Computed values

Crystal, System, Theory, Remark, Bond dissociation energy at 0 K [eV]
gas-phase dissociation AsEt3 → AsEt2 + C2H5, -, ωB97M-V//ωB97X-D3(BJ), not checked against measurements, 2.63
gas-phase dissociation SH(NEt2) → S(NEt2) + H, -, ωB97M-V//ωB97X-D3(BJ), not checked against measurements, 2.90
the gas-phase dissociation SiH2(OEt) → SiH2 + OEt, -, PBE0-D3(BJ)//ωB97X-D3(BJ), not checked against measurements; a structure keeps a stray imaginary mode, 3.70
reaction TiF(NH3)(g) → Ti(NH3)(g) + F(g), -, B2GP-PLYP-D3(BJ)//ωB97X-D3(BJ), not checked against measurements; a ground state's spin is unsure, 6.04
gas-phase dissociation MoCl2(NCMe) → MoCl(NCMe) + Cl, NCMe: acetonitrile, ωB97M-V//ωB97X-D3(BJ), not checked against measurements; a ground state's spin is unsure, 4.20
the gas-phase dissociation Sb(OH) → Sb + OH, -, ωB97M-V//ωB97X-D3(BJ), not checked against measurements, 3.06
gas-phase dissociation Ir(iPr-amd)(CO)2 → Ir(iPr-amd)(CO) + CO, "iPr-amd: N,N'-diisopropylacetamidinato", PBE0-D3(BJ)//ωB97X-D3(BJ), not checked against measurements, 3.03
gas-phase dissociation BH(NEtMe) → BH + NEtMe, -, r2SCAN-D4//ωB97X-D3(BJ), not checked against measurements, 4.91
the gas-phase dissociation AsMe3 → AsMe2 + CH3, -, B2GP-PLYP-D3(BJ)//ωB97X-D3(BJ), not checked against measurements, 2.67
unimolecular gas-phase decomposition of Rh(SiH3)(CO)2 to Rh(CO)2 + SiH3, -, B2GP-PLYP-D3(BJ)//ωB97X-D3(BJ), not checked against measurements, 3.04
reaction IrO2Br(g) → IrO2(g) + Br(g), -, B2GP-PLYP-D3(BJ)//ωB97X-D3(BJ), not checked against measurements, 3.14
the gas-phase dissociation CoCl2(SMe2) → CoCl(SMe2) + Cl, -, PBE0-D3(BJ)//ωB97X-D3(BJ), not checked against measurements, 3.70
gas-phase dissociation InMe(NEt2) → InMe + NEt2, -, r2SCAN-D4//ωB97X-D3(BJ), not checked against measurements, 1.05
reaction LaBr(g) → La(g) + Br(g), -, CCSD(T)//ωB97X-D3(BJ), "not checked against measurements; includes a large, rough spin-orbit shift; a ground state's spin is unsure; spin-contaminated; an atom's spin-orbit lowering may be too small", 4.34
the gas-phase dissociation Ni(OH)(acac) → Ni(acac) + OH, acac: acetylacetonato, B2GP-PLYP-D3(BJ)//ωB97X-D3(BJ), not checked against measurements, 3.07
unimolecular gas-phase decomposition of CHF2CH2 to CHF2 + CH2, "parent molecule: 2,2-difluoroethyl radical", r2SCAN-D4//ωB97X-D3(BJ), not checked against measurements, 4.16
unimolecular gas-phase decomposition of BH(OH2) to BH + H2O, -, CCSD(T)//ωB97X-D3(BJ), not checked against measurements; a structure keeps a stray imaginary mode; the neutral has a lower form, 0.21
unimolecular gas-phase decomposition of SiF3(OH) to SiF3 + OH, -, PBE0-D3(BJ)//ωB97X-D3(BJ), not checked against measurements, 5.70
reaction InCl(AsH3)(g) → In(AsH3)(g) + Cl(g), -, B2GP-PLYP-D3(BJ)//ωB97X-D3(BJ), not checked against measurements, 4.49
reaction SiH2(CF3)(g) → SiH(CF3)(g) + H(g), -, B2GP-PLYP-D3(BJ)//ωB97X-D3(BJ), not checked against measurements, 2.84
reaction HfHCl2(g) → HfCl2(g) + H(g), -, ωB97M-V//ωB97X-D3(BJ), not checked against measurements, 2.92
the gas-phase dissociation SnF4(thf) → SnF4 + THF, thf: tetrahydrofuran, r2SCAN-D4//ωB97X-D3(BJ), not checked against measurements, 1.10
gas-phase dissociation iPr-fmd → (CH3)2CHNCHNC(CH3)2 + H, "parent molecule: the neutral radical of the N,N'-diisopropylformamidinato ligand", CCSD(T)//ωB97X-D3(BJ), not checked against measurements, 1.40
reaction IrOBr(g) → IrBr(g) + O(g), -, ωB97M-V//ωB97X-D3(BJ), "not checked against measurements; unsure, as CCSD(T) disagrees", 4.81